tetragonal Ba2ZrSnO6 (space group P4/mmm), -2% axial strain in the [001] direction / DFT-PBEsol / me*: 0.32 m_e
arsenopyrite iron arsenic sulfide, biaxially strained by -4.5% in the (100) plane / RPBE (remark: doubtful) / me*: 1.95 m_e